Simulation summary

## dicopper tin trisulfide (Imm2)
r2SCAN results
ΔEf: -0.44 eV atom⁻¹
measured: Cu2SnS3 (phase not stated): formation enthalpy = -263.79 kJ/mol (298 K, from measured reaction enthalpy plus reference data)